Computed values

PBEsol on r²SCAN+rVV10 geometries predicts that a rutile TiO2 supercell (16 formula units) with 1 Mg substituting for Ti and 2 F for O (lowest-energy config. found, stress = 0, SG C2/m, ideal rutile axes a ≤ b) (remark: not checked against measurements) has an average BEC of O along a of -2.92 e, an average Born effective charge of O along the b axis of -2.92 e, a Born effective charge along c averaged over all O ions of -3.66 e, an average BEC of F along a of -1.69 e, an average Born effective charge of F along the b axis of -1.69 e and a Born effective charge along c averaged over all F ions of -1.56 e.

PBEsol on r²SCAN+rVV10 geometries predicts that perovskite-type CdHfO3 (R3c, stress-free, axes apc ≤ bpc ≤ cpc) (remark: not checked against measurements) has an average BEC of O along a of -2.71 e, an average Born effective charge of O along the b axis of -2.71 e and a Born effective charge along c averaged over all O ions of -2.71 e.

PBEsol on r²SCAN+rVV10 geometries predicts that anatase TiO2 with 1 Nd for Ti and 1 interstitial H in 8 formula units (lowest arrangement found, stress-free, space group P1, the ideal anatase cell's axes a ≤ b) (remark: not checked against measurements) has an average BEC of O along a of -3.03 e, an average Born effective charge of O along the b axis of -2.80 e, a Born effective charge along c averaged over all O ions of -2.66 e, an average BEC of H along a of 0.95 e, an average Born effective charge of H along the b axis of 0.30 e and a Born effective charge along c averaged over all H ions of 0.37 e.

PBEsol on r²SCAN+rVV10 geometries predicts that perovskite BaTiO3 with 1 Ti substituting for Ba and 1 Ba vacancy per 8 formula units (Pm-symmetry configuration, lowest in energy of those found, stress σ = 0, pseudocubic directions with c ≥ b ≥ a) (remark: not checked against measurements) has an average BEC of O along a of -2.93 e, an average Born effective charge of O along the b axis of -2.94 e and a Born effective charge along c averaged over all O ions of -2.38 e.

PBEsol on r²SCAN+rVV10 geometries predicts that a SrTiO3-based perovskite alloy with 1 La on the Sr sublattice and 1 Al on the Ti sublattice per 4 formula units (energetically most favorable arrangement found, (110) epilayer at 0% biaxial strain, P1 space group, pseudocubic frame with a ≤ b) (remark: not checked against measurements; for one orientation of the dopants; its symmetry isn't settled) has an average BEC of O along a of -2.90 e, an average Born effective charge of O along the b axis of -2.97 e and a Born effective charge along c averaged over all O ions of -2.98 e.

PBEsol on r²SCAN+rVV10 geometries gives oxygen-deficient Sc-doped rutile TiO2 (2 Ti-site Sc and 1 O vacancy in 12 f.u.) (stress-free Pm cell, most stable ordering found, in the frame of the ideal rutile cell with a ≤ b) (remark: not checked against measurements; the rutile cell can't hold a distortion that may lower it) an average BEC of O along a of -2.81 e, an average Born effective charge of O along the b axis of -2.81 e and a Born effective charge along c averaged over all O ions of -3.27 e.

PBEsol on r²SCAN+rVV10 geometries predicts that rutile TiO2 with 1 Al for Ti and 1 F for O in 8 formula units (lowest arrangement found, (101) film clamped to the lattice of MoO2, space group P1, the ideal rutile cell's axes) (remark: not checked against measurements; for one orientation of the dopants) has an average BEC of O along a of -2.46 e, an average Born effective charge of O along the b axis of -2.62 e, a Born effective charge along c averaged over all O ions of -3.30 e, an average BEC of F along a of -1.37 e, an average Born effective charge of F along the b axis of -1.47 e and a Born effective charge along c averaged over all F ions of -1.75 e.

PBEsol on r²SCAN+rVV10 geometries predicts that rutile TiO2 with 1 Sn for Ti in 8 formula units (stress-free, space group C2/m, the ideal rutile cell's axes a ≤ b) (remark: not checked against measurements) has an average BEC of O along a of -2.95 e, an average Born effective charge of O along the b axis of -2.95 e and a Born effective charge along c averaged over all O ions of -3.56 e.